compound; symmetry; system; expt.; theory; remark; result
Re; P63/mmc; -; -; EAM (force field); without LO-TO splitting; ω_max(Γ) 247 cm-1
zinc blende ZnSe; -; biaxial ε∥ = +2%, (111) plane; unstrained ZnSe (cubic, F-43m): band gap = 2.67 eV (300 K); GW (G0W0 from PBE); -; theoretical energy gap 1.8 eV
AgCuNiSn; F-43m; biaxial ε∥ = +1%, (001) plane; -; GGA-PBE; -; cell volume per atom 15 Å³ per atom
HfGeSi4N8; I-4; biaxial ε∥ = -1.5%, (001) plane; -; GGA-PBE; -; "a 6.666 Å; unit-cell parameter c 6.836 Å; calculated density 5.199 g cm⁻³; mean nearest-neighbor separation 1.772 Å; minimum first-shell coordination distance d_min of Hf 2.004 Å; first-shell Hf bond distance (max.) 2.004 Å"